{"formula": "α-cristobalite SiO2(101) slab bearing 4.9 single silanols (≡Si-OH) per square nanometer of surface", "case": "band of the Hf-O stretch of OH bonded to Hf (mixed with the bend of OH bonded to Hf; the lower in wavenumber of 2 such; one mode per cell) at the reacting site before the step Hf-O-H* + SiMe3(NMe2) → Hf-O-SiMe3* + HNMe2 (earlier: HfCl4 binds at O-H and loses Cl as HCl, then H2O replaces the grafted group's Cl with OH, releasing HCl (three times)), cell covering 1.6 square nanometres", "xc": "rev-vdW-DF2", "average length of the stretching bonds [Å]": 1.999}